Calculated properties

## [B(C2H4NO2)(C2H5NO2)(OH)2](aq), tetrahedral, singlet, ligand bound by 1 amine N and 1 carboxyl O, protonated at amine N; ligand, in any protonation state: glycinate
B3LYP-D4/C-PCM with 12 explicit outer waters results
mean bond length from B to the ligand's carboxyl O: 1.527 Å
mean bond length from B to the ligand's amine N: 1.612 Å
mean bond length from B to hydroxide: 1.429 Å
number of hydrogen bonds donated to the outer waters: 4
number of hydrogen bonds accepted from the outer waters: 4